formula; symmetry; method; result
trigonal TcVCl6; P-31m; r2SCAN+U; formation energy -1.2 eV/atom
MnP-type SnPd; -; DFT-PBE; "volumetric mass density 9.35 g/cm³; decomposition energy ΔEd (compound minus competing phases) -40 meV per atom; atomization energy per atom 3.96 eV/atom; total DOS at the Fermi energy 0.27 per eV per atom"
monoclinic Fe3CoO6; Cm; r2SCAN+U; "maximum local magnetic moment 3.89 μB; μ0M 0.11 T; energetic preference for ferromagnetism over the lowest-lying alternative ordering -266 meV per magnetic atom"
cubic GaIrZrMg; F-43m; DFT-r2SCAN; V/N 16 Å³/atom
hexagonal AuPt4Ba; P-6m2; DFT-r2SCAN; V/N 20 Å³/atom
V5S4; I4/m; DFT (LDA); "volumetric mass density 5.33 g/cm³; total DOS at the Fermi energy 0.59 per eV per atom"
rhombohedral BiAgP2Se6; R3; vdW-DF-cx; net spin moment 0.0 μ_B/atom
orthorhombic Pd2CuNa6O6; Cmmm; DFT-r2SCAN; V/N 17 Å³/atom